Task: estimate the r²SCAN result for Y2Lu2SO5 (C2).
Answer: enthalpy of formation -3.5 eV per atom

Task: estimate the PBE+D3(BJ) result for SnSi₃CGe₃ (Amm2) (remark: doubtful: it includes the strain energy of another functional's geometry).
Answer: enthalpy of formation 0.2 eV per atom

Q: What does GGA-PBEsol give for RbAuI2Br (P-1)?
A: The enthalpy of formation is -0.9 eV per atom.

Task: estimate the PBEsol+D3(BJ) result for ordered ZnTe₀.₅Se₀.₂₅S₀.₂₅ (P4̄2m).
Answer: enthalpy of formation -0.3 eV per atom

Experiment gives Na2S (Fm-3m) a formation enthalpy of -372 kJ/mol (cubic, 298 K).
Task: estimate the MACE-MPA-0+D3(BJ) (machine-learned potential) result for sodium sulfide (Fm3̄m).
Answer: enthalpy of formation -1.2 eV per atom

As measured, GaSb (F-43m) has a formation enthalpy of -0.217 eV/atom (298 K).
Task: estimate the SCAN result for zinc-blende gallium antimonide (remark: doubtful: it includes the strain energy of another functional's geometry).
Answer: enthalpy of formation -0.2 eV per atom

Q: What does GGA-PBEsol give for BaSrSnTiO₆ (Pmmm)?
A: The enthalpy of formation is -2.8 eV per atom.

Task: estimate the PBE+D3 result for LiBaGaP2 (I-4m2) (remark: doubtful: it includes the strain energy of another functional's geometry).
Answer: enthalpy of formation -0.9 eV per atom

Task: estimate the r²SCAN result for Ba₄SnPbO₈ (P2/m) (remark: doubtful: it includes the strain energy of another functional's geometry).
Answer: enthalpy of formation -2.4 eV per atom

Q: What does r²SCAN give for Y4S3O3 (Pnc2)?
A: The enthalpy of formation is -3.0 eV per atom.

Q: What does r²SCAN give for MoGeSi (I4mm) (remark: doubtful: it includes the strain energy of another functional's geometry)?
A: The enthalpy of formation is -0.3 eV per atom.

Q: What does r2SCAN+D3(BJ)-ATM give for ordered Mg₀.₄Cd₀.₄Hg₀.₂Te (C2)?
A: The enthalpy of formation is -0.7 eV per atom.

Task: estimate the PET-MAD-S 1.6 (machine-learned potential) result for ordered Ge₀.₇₅Si₀.₂₅ (Pmn2₁).
Answer: enthalpy of formation 0.0 eV per atom

Task: estimate the MACE-MPA-0+D3(BJ) (machine-learned potential) result for Cd3ZnTe2Se2 (Cmm2).
Answer: enthalpy of formation -0.5 eV per atom

Q: What does MACE-MPA-0+D3(BJ) (machine-learned potential) give for ZrSnS₄ (Imma)?
A: The enthalpy of formation is -1.0 eV per atom.

Q: What does SevenNet-l3i5 (machine-learned potential) give for lithium bismuthate (R3̄)?
A: The enthalpy of formation is -1.2 eV per atom.

Q: What does GGA-PBEsol give for Al₂SnO₅ (Cmcm)?
A: The enthalpy of formation is -2.5 eV per atom.

Task: estimate the RPBE result for CoAuSe₄ (P2₁/c) (remark: doubtful: it includes the strain energy of another functional's geometry).
Answer: enthalpy of formation 0.0 eV per atom

Task: estimate the rev-vdW-DF2 result for ordered NbWS₀.₅Se₃.₅ (Pm) (remark: doubtful: it includes the strain energy of another functional's geometry).
Answer: enthalpy of formation -0.7 eV per atom

Q: What does PBE+D3(BJ) give for a 2D form of NbWS₂Se₂ (Cm) (1 layer thick)?
A: The enthalpy of formation is -0.8 eV per atom.

Q: What does SevenNet-0 (machine-learned potential) give for CuZnSe2 (R3m)?
A: The enthalpy of formation is -0.4 eV per atom.

Q: What does SevenNet-l3i5 (machine-learned potential) give for Zn2SnSiO6 (R3)?
A: The enthalpy of formation is -1.8 eV per atom.

Q: What does GGA-PBE give for TaNbN (P31m) (remark: doubtful: it includes the strain energy of another functional's geometry)?
A: The enthalpy of formation is -1.1 eV per atom.

Task: estimate the PW91 result for ordered Ge₀.₉Sn₀.₀₅Si₀.₀₅ (Cm) (remark: doubtful: it includes the strain energy of another functional's geometry).
Answer: enthalpy of formation 0.0 eV per atom

Q: What does LDA give for WIrO4 (P21/c) (remark: doubtful: it includes the strain energy of another functional's geometry)?
A: The enthalpy of formation is -1.7 eV per atom.

Q: What does GGA-PBEsol give for Ru₂Co₂Pt₃Ge₂Si₂ (P3m1)?
A: The enthalpy of formation is -0.2 eV per atom.

Q: What does GGA-PBE give for WGeSi (I4mm) (remark: doubtful: it includes the strain energy of another functional's geometry)?
A: The enthalpy of formation is -0.1 eV per atom.

Q: What does WC give for Hf5ZrN6 (C2/m) (remark: doubtful: it includes the strain energy of another functional's geometry)?
A: The enthalpy of formation is -1.9 eV per atom.

Task: estimate the SevenNet-l3i5+D3(BJ) (machine-learned potential) result for HgSb2O6 (P-31m).
Answer: enthalpy of formation -1.2 eV per atom

Q: What does GGA-PBE give for InGa5AsSb5 (Cm)?
A: The enthalpy of formation is -0.2 eV per atom.

Task: estimate the MACE-MPA-0 (machine-learned potential) result for InGaScAlO₆ (R3).
Answer: enthalpy of formation -2.6 eV per atom

Q: What does r2SCAN+D4 give for Bi₂In₂As₃Br₃ (Cm) (remark: doubtful: it includes the strain energy of another functional's geometry)?
A: The enthalpy of formation is -0.5 eV per atom.